DFT results

At the r²SCAN level, La8YIn2 in Immm, No. 71 shows a shear modulus of 10.7 GPa, a Young's modulus of 29.0 GPa, a Poisson ratio of 0.35, a density of 6.13 g/cm³, a hydrostatic bulk modulus of 31.3 GPa and a universal anisotropy index of 2.6. According to HSE06, TlFeCl5 in P-1, No. 2 has a computed least direct gap of 2.94 eV and a computed band gap with spin-orbit coupling of 2.76 eV.